DFT results

With HSE06 hybrid DFT, we obtain for LiCa3FeO6 in R-3c a computed lowest direct bandgap of 2.93 eV.
With r2SCAN meta-GGA, we obtain for L12 scandium trialuminide in Pm-3m a root mean square Fermi velocity of 8.86 10⁵ m/s, a plasma frequency along the a axis of 5.94 eV, a plasma energy along the b direction of 5.94 eV and a plasma energy along the c direction of 5.94 eV.
Calculations on SrTl2Te2 in R-3m with rev-vdW-DF2 yield a ΔH_f of -0.86 eV atom⁻¹.
Calculations on the (11-20) surface of Fe2As in P-62m with r2SCAN meta-GGA yield a surface energy of 0.65 J m-2.
With r2SCAN meta-GGA, we obtain for AlGa3Nd4Sr4O16 in C2 an average volume per atom of 12.9 Å³/atom.
With r2SCAN meta-GGA, we obtain for PbZr2 in P63/mmc a crystal density of 9.43 g/cm³, an E_hull (compound itself excluded from the hull) of 32 meV atom⁻¹, a cohesion energy of 5.04 eV atom⁻¹ and a density of states at the Fermi level of 0.33 per eV per atom.
Calculations on KBa2Nb2MoO9 in P-3m1 with r2SCANh yield a computed band gap E_g of 1.09 eV.
Calculations on the (10-10) GaHfPd2 surface in P63/mmc with DFT (PBEsol) yield a vacuum work function of 4.08 eV.
As measured, Fe (bcc, Im-3m) has a saturation magnetisation of 2.14 T. As measured, Fe (γ (fcc), Fm-3m) has an ordered moment of 0.7 μB (for Fe, approximate, metastable γ-Fe at low temperature). Calculations on Fe in Pmmm with r2SCAN meta-GGA yield a highest magnetic moment on any atom of 3.02 μ_B, a μ_0M_s of 2.59 T, a magnitude of the spin polarization at the Fermi level of 63 % and an E(lowest non-FM order) − E(FM) of 38 meV per magnetic atom.
With r2SCAN meta-GGA, we obtain for tungsten phosphide in I41md a net spin moment of 0.00 μ_B/atom.
Calculations on the (211) Ni6Sc3Si2 surface in Im-3m (NSP calculation) with r2SCAN meta-GGA yield a surface energy of 2.20 J m-2.
Calculations on Zr32N43 in C2/m with r2SCAN meta-GGA yield a crystal density of 5.84 g/cm³, an E_hull (compound itself excluded from the hull) of 38 meV atom⁻¹, a cohesion energy of 6.93 eV atom⁻¹ and a density of states at the Fermi level of 0.07 per eV per atom.
With r2SCAN meta-GGA, we obtain for TaWCoPb in P4/nmm a crystal density of 14.00 g/cm³, an E_hull (compound itself excluded from the hull) of 117 meV atom⁻¹, a cohesion energy of 5.86 eV atom⁻¹ and a density of states at the Fermi level of 0.41 per eV per atom.
Calculations on ScCaNaGeO5 in Cmme with r2SCAN meta-GGA yield a ΔH_f of -2.77 eV atom⁻¹.
With r2SCAN meta-GGA, we obtain for calcium orthovanadate in I4122 an average volume per atom of 13.6 Å³/atom.
With r2SCAN+rVV10, against HSE06's band edges, we obtain for a P substitutional on S (P_S) in ScLiS2 in Pmmn a depth of the impurity acceptor level above the top of the valence band of 0.66 eV and a deepest defect transition level, from the nearer of the VBM and CBM of 0.66 eV.
Calculations on La2CBr2 in P-3m1 with r2SCAN+D4 yield a crystal density of 5.22 g/cm³.
Calculations on Pt2YCa2 in R-3 with r2SCAN meta-GGA yield a crystal density of 7.43 g/cm³, an E_hull (compound itself excluded from the hull) of 30 meV atom⁻¹, a cohesion energy of 4.93 eV atom⁻¹ and a density of states at the Fermi level of 0.49 per eV per atom.
Calculations on the (102) Sc2SbS surface in Pnma with r2SCAN meta-GGA yield a surface energy of 0.95 J m-2.
With r2SCAN meta-GGA, we obtain for Al2Ti8SbN4 in Pmm2 (NSP calculation) an average volume per atom of 14.1 Å³/atom.
With r2SCAN meta-GGA, we obtain for the (100) surface of Re5Ge3 in I4/mcm (remark: perhaps lowered by a distortion) a surface energy of 1.22 J m-2.
Calculations on the (210) OsCoP surface in Pnma (slab: large) with r2SCAN meta-GGA yield a r2SCAN E_ad(H2O) of -0.55 eV, a r2SCAN E_ad(NH3) of -1.15 eV and an adsorption energy of H2O relative to that of NH3 at the r²SCAN level of 0.60 eV.
With r2SCAN meta-GGA, we obtain for HfPb2O6 in P2/c a net spin moment of 0.00 μ_B/atom.
With r2SCAN meta-GGA, we obtain for RhCa in Pm-3m a net spin moment of 0.00 μ_B/atom.